r2SCAN meta-GGA run on a C vacancy near the interface of nitrided SiO2 on the polar faces of 4H-SiC, 1.3 Å into the 4H-SiC from interface 1, the Si face, (0001), of 4H-SiC against nitrided SiO2, at a site bonded to 4 Si (remark: one site in one model; the same calculation in HSE06 missed its lab check) finished: thermodynamic charge-state transition energy (0/-1) measured from the valence band top of 4H-SiC = 2.38 eV